Simulation summary

compound; space group; theory; heat of formation [eV atom⁻¹]; lab value
AlB2-type B2Zr; -; PBE; -1.0; formation enthalpy -308.78 kJ/mol
zinc-blende AlAs; F-43m; PBE; -0.5; formation enthalpy -27.8 kcal/mol (298 K)
AlNiRh; P3m1, no. 156; MACE-MPA-0 (machine-learned potential); -0.4; -
ClCsO3; R3m, no. 160; PBE+D3(BJ); -0.8; formation enthalpy -395.8 kJ/mol (single crystal, 298 K)